Simulation summary

At the HSEsol level, the (100) surface plane of Mg1 O4 S1 (I-4, no. 82) (10.4 Å film) shows a calculated smallest direct gap of 6.671 eV. At the DFT-HSE06 level, In1 N2 Sc1 (Pmma, no. 51) shows a calculated smallest direct gap of 1.946 eV.